compound; space group; case; functional; average electron effective mass [m_e]
Sc2F3Br3; R3; -; PBE+D3(BJ); 2.94
Hf2AlLiO6; Pmm2; -; PW91; 0.50
α-Sr3P2O8; R-3m; +1.6% biaxial strain in the (0001) plane, other dimensions held; DFT (LDA); 0.45
VCoSi; F-43m; -3% biaxial strain in the (001) plane, other dimensions held; WC; 0.25